Crystal & Symmetry & Case & Functional & Remark & Result & measured \\
\hline
In$_2$TeO$_6$ & P321, #150 & O interstitial (O$_{\mathrm{i}}$) & HSE06 & - & transition level above valence band (+2/+1) 0.80 eV; transition level below conduction band (+2/+1) 2.28 eV; transition level above valence band (+1/0) 1.66 eV; transition level below conduction band (+1/0) 1.43 eV & - \\
AgCoO$_2$ & P6$_3$/mmc, #194 & F-on-O substitution (F$_{\mathrm{O}}$), 4e site (0, 0, 0.09) & HSE06 & further charges may be stable & transition level above valence band (+1/0) 2.05 eV; transition level below conduction band (+1/0) 0.71 eV & - \\
chalcopyrite AgGaSe$_2$ & - & Co-on-Ga substitution (Co$_{\mathrm{Ga}}$) & HSE06 & - & transition level above valence band (0/-1) 0.03 eV; transition level below conduction band (0/-1) 1.41 eV & - \\
AgZnGaTe$_3$ & Cm, #8 & vanadium-on-Zn substitution & r²SCAN+rVV10 with HSE06 band edges & - & transition level above valence band (+1/0) 0.19 eV; transition level below conduction band (+1/0) 0.78 eV & - \\
ordered Ga$_{0.5}$Al$_{0.5}$Sb & R3m, #160 & Si-on-Ga substitution (Si$_{\mathrm{Ga}}$) & r²SCAN+rVV10 with HSE06 band edges & - & transition level above valence band (+1/0) 1.04 eV; transition level below conduction band (+1/0) 0.01 eV & - \\
ordered Cd$_{0.75}$Zn$_{0.25}$Se & P-43m, #215 & Li-on-Cd substitution (Li$_{\mathrm{Cd}}$) & r²SCAN+rVV10 with HSE06 band edges & further charges may be stable & transition level above valence band (0/-1) 0.13 eV; transition level below conduction band (0/-1) 1.57 eV & - \\
2H-Si & - & B on a lattice site (B$_{\mathrm{Si}}$) & r²SCAN with HSE06 band edges & - & transition level above valence band (0/-1) 0.04 eV; transition level below conduction band (0/-1) 0.93 eV & Si (Fd-3m): defect level above the valence band = 0.045 eV (for B, acceptor, -/0) \\
α-Al$_2$O$_3$ & R-3c, #167 & complex of a C-on-Al substitution and an Al vacancy defect (C$_{\mathrm{Al}}$–v$_{\mathrm{Al}}$) & PBE0 & C_Al–v_Al(-4) may not be converged; C_Al–v_Al(-5) may not be converged & transition level above valence band (-4/-5) 7.33 eV & - \\
h-BN & P6$_3$/mmc, #194 & complex of a Mg-on-B substitution and a N vacancy defect (Mg$_{\mathrm{B}}$–v$_{\mathrm{N}}$) & PBE0 & - & transition level above valence band (+1/0) 1.18 eV; transition level above valence band (0/-1) 4.71 eV; transition level above valence band (-1/-2) 5.81 eV & - \\
Ca$_5$P$_8$ & C2/m, #12 & Si-on-P substitution (Si$_{\mathrm{P}}$), 4i position, fractional coordinates 0.45, 0, 0.34 & DD-RSH-CAM & further charges may be stable & transition level above valence band (+1/-1) 0.17 eV; transition level below conduction band (+1/-1) 1.82 eV & - \\
Ca$_3$Al$_2$P$_4$ & C2/c, #15 & P vacancy defect (v$_{\mathrm{P}}$), 8f (0.16, 0.09, 0.94) & DD-RSH-CAM & - & transition level above valence band (0/-1) 1.77 eV; transition level below conduction band (0/-1) 0.35 eV & - \\
Mg$_6$GeO$_8$ & Fm-3m, #225 & Al-on-Ge substitution (Al$_{\mathrm{Ge}}$) & HSE06 & further charges may be stable & transition level above valence band (0/-1) 1.02 eV; transition level below conduction band (0/-1) 5.16 eV & - \\
Ca$_3$Al$_3$NbSi$_2$O$_{14}$ & P321, #150 & W-on-Nb substitution (W$_{\mathrm{Nb}}$) & HSE06 & - & transition level above valence band (+1/0) 3.89 eV; transition level below conduction band (+1/0) 1.70 eV; transition level above valence band (0/-1) 4.84 eV; transition level below conduction band (0/-1) 0.75 eV & - \\
NaPrO$_2$ & I4$_1$/amd, #141 & N-on-O substitution (N$_{\mathrm{O}}$) & r²SCAN with HSE06 band edges & further charges may be stable; 4f levels left out & transition level above valence band (+3/+2) 0.63 eV; transition level below conduction band (+3/+2) 4.11 eV; transition level above valence band (+2/0) 1.07 eV; transition level below conduction band (+2/0) 3.67 eV; transition level above valence band (0/-1) 2.24 eV; transition level below conduction band (0/-1) 2.50 eV & - \\
CsSbH$_2$Cl$_8$ & P-1, #2 & Mo-on-Sb substitution (Mo$_{\mathrm{Sb}}$) & HSE06 & - & transition level above valence band (+1/0) 0.97 eV; transition level below conduction band (+1/0) 2.43 eV; transition level above valence band (0/-1) 2.72 eV; transition level below conduction band (0/-1) 0.67 eV & - \\
beta-BaAlF$_5$ & - & Si-on-Al substitution (Si$_{\mathrm{Al}}$), 4e site (0.42, 0.61, 0.65) & HSE06 & - & transition level above valence band (+1/-1) 7.66 eV; transition level below conduction band (+1/-1) 2.01 eV & - \\
ZrO2 & P42/nmc & interstitial Ti & r²SCAN with HSE06 band edges & further charges may be stable & transition level above valence band (+4/+2) 3.40 eV; transition level below conduction band (+4/+2) 2.30 eV; transition level above valence band (+2/+1) 4.04 eV; transition level below conduction band (+2/+1) 1.67 eV; transition level above valence band (+1/0) 4.22 eV; transition level below conduction band (+1/0) 1.48 eV & - \\
SrMgSi & Pnma, #62 & P-on-Si substitution (P$_{\mathrm{Si}}$) & r²SCAN with HSE06 band edges & - & transition level above valence band (+1/0) 0.35 eV; transition level below conduction band (+1/0) 0.01 eV & - \\
Na$_2$BeSiO$_4$ & P2$_1$/c, #14 & Pm-on-Na substitution (Pm$_{\mathrm{Na}}$), 4e site (0.0, 0.21, 0.11) & HSE06 & further charges may be stable; 4f levels left out & transition level above valence band (+2/+1) 5.40 eV; transition level below conduction band (+2/+1) 1.13 eV; transition level above valence band (+1/0) 6.35 eV; transition level below conduction band (+1/0) 0.18 eV & - \\
Al2Mo3O12 & Pbcn & O vacancy, site 8d at 0.24 0.18 0.49 & DD-RSH-CAM & - & transition level above valence band (+2/+1) 3.58 eV; transition level below conduction band (+2/+1) 3.89 eV; transition level above valence band (+1/0) 5.86 eV; transition level below conduction band (+1/0) 1.61 eV & - \\
CuAu-ordered GaAs$_{0.5}$P$_{0.5}$ & P-4m2, #115 & P vacancy defect (v$_{\mathrm{P}}$) & r²SCAN with HSE06 band edges & further charges may be stable & transition level above valence band (+3/+1) 0.03 eV; transition level below conduction band (+3/+1) 1.87 eV; transition level above valence band (+1/-1) 0.91 eV; transition level below conduction band (+1/-1) 0.98 eV; transition level above valence band (-1/-2) 1.66 eV; transition level below conduction band (-1/-2) 0.23 eV & - \\
Cu$_2$MgSiSeS$_3$ & Cm, #8 & N-on-S substitution (N$_{\mathrm{S}}$), Wyckoff position 2a (0.89, 0, 0.73) & HSE06 & further charges may be stable & transition level above valence band (0/-1) 0.69 eV; transition level below conduction band (0/-1) 2.00 eV & - \\
Mg$_3$Nb$_2$O$_8$ & Cmce, #64 & W-on-Nb substitution (W$_{\mathrm{Nb}}$) & HSE06 & further charges may be stable & transition level above valence band (+1/0) 4.35 eV; transition level below conduction band (+1/0) 1.76 eV; transition level above valence band (0/-1) 5.28 eV; transition level below conduction band (0/-1) 0.84 eV; transition level above valence band (-1/-3) 5.82 eV; transition level below conduction band (-1/-3) 0.30 eV & - \\
AgIr(SO$_4$)$_2$ & C2/m, #12 & interstitial H atom (H$_{\mathrm{i}}$) & DD-RSH-CAM & - & transition level above valence band (+1/0) 3.10 eV; transition level below conduction band (+1/0) 2.78 eV; transition level above valence band (0/-1) 4.38 eV; transition level below conduction band (0/-1) 1.50 eV & - \\
Ca$_3$AsCl$_3$ & Pm-3m, #221 & C-on-As substitution (C$_{\mathrm{As}}$) & DD-RSH-CAM & - & transition level above valence band (+1/0) 0.99 eV; transition level below conduction band (+1/0) 2.67 eV; transition level above valence band (0/-1) 1.82 eV; transition level below conduction band (0/-1) 1.84 eV & - \\
BaAuSF & Cmme, #67 & N-on-S substitution (N$_{\mathrm{S}}$) & r²SCAN with HSE06 band edges & - & transition level above valence band (0/-1) 1.27 eV; transition level below conduction band (0/-1) 1.08 eV & - \\
CsKZrS$_3$ & C2/c, #15 & Al-on-Zr substitution (Al$_{\mathrm{Zr}}$) & HSE06 & - & transition level above valence band (+3/+1) 0.33 eV; transition level below conduction band (+3/+1) 2.67 eV; transition level above valence band (+1/-1) 1.43 eV; transition level below conduction band (+1/-1) 1.57 eV & - \\
Ba$_3$InSe$_4$Br & I4/mcm, #140 & interstitial H atom (H$_{\mathrm{i}}$) & r²SCAN+rVV10 with HSE06 band edges & - & transition level above valence band (+1/-1) 1.96 eV; transition level below conduction band (+1/-1) 1.19 eV & - \\
Mg$_2$ZnN$_2$ & I4/mmm, #139 & Al-on-Zn substitution (Al$_{\mathrm{Zn}}$) & HSE06 & - & transition level above valence band (+1/0) 0.87 eV; transition level below conduction band (+1/0) 0.46 eV & - \\
cubic ZnTe & - & Sb-on-Te substitution (Sb$_{\mathrm{Te}}$) & HSE06 & further charges may be stable & transition level above valence band (0/-1) 0.46 eV; transition level below conduction band (0/-1) 1.86 eV & - \\
Mg$_3$TeO$_6$ & R3, #146 & Mg on the Te site (Mg$_{\mathrm{Te}}$) & HSE06 & - & transition level above valence band (-3/-4) 4.20 eV; transition level below conduction band (-3/-4) 0.84 eV & - \\
β-TeO$_2$ & Pbca, #61 & Sn-on-Te substitution (Sn$_{\mathrm{Te}}$) & HSE06 & further charges may be stable & transition level above valence band (0/-2) 2.45 eV; transition level below conduction band (0/-2) 0.84 eV & - \\